| formula | space group | theory | remark | formation energy from the elements [eV atom⁻¹] | experiment |
|---|---|---|---|---|---|
| Na2HfSeO6 | R-3 | DFT (r2SCAN) | - | -2.0 | - |
| antimony(III) selenide (Sb$_2$Se$_3$) | P2$_1$/m | DFT (LDA) | doubtful: it relaxed to a cell whose proportions differ from the given one's by over 8% | -0.2 | Sb2Se3 (Pnma): formation enthalpy = -30.5 kcal/mol (298 K, high-temperature calorimetry) |
| Mg2SnGeN4 | Pc | DFT (r2SCAN) | doubtful: two programs disagree under PBEsol | -0.6 | - |
| Ag$_2$HgGeTe$_2$Se$_2$ | C2 | MACE-MPA-0 (machine-learned potential) | - | -0.2 | - |
| ScAgSn | P$\bar{6}$m2 | vdW-DF3-opt1 | - | -0.5 | - |
| CsKTe | R$\bar{3}$m | r²SCAN+D4 | - | -1.2 | - |
| NbRu$_2$In | Fm$\bar{3}$m | RPA@r²SCAN | - | -0.4 | - |
| Cd$_6$Se$_4$TeS | Cm | PET-OMat-S (machine-learned potential) | - | -0.6 | - |